With DFT (PBEsol), we obtain for the (10-10) surface of TaSiC2 (space group P63mc) (11.1 Å film) a γ_surf of 1.78 J/m^2.

Calculations on a (110)-oriented tetragonal ordered Hf0.5Zr0.5N surface (space group P4/mmm) (6.8-Å-thick slab) with WC (remark: doubtful: it includes the strain energy of another functional's geometry) yield a γ_surf of 1.65 J/m^2.

With DFT (PBEsol), we obtain for a (100)-oriented surface of stishovite (silicon(IV) oxide) (space group P4_2/mnm) (10.5-Å-thick slab) a γ_surf of 1.29 J/m^2. Experimentally, SiO2 (phase not stated) has a mean surface energy of 0.287 J/m².

With DFT (PBEsol), we obtain for a (11-20)-oriented rhombohedral copper titanium oxide CuTiO2 surface (space group R-3m) (8.7-Å-thick slab) a γ_surf of 1.19 J/m^2.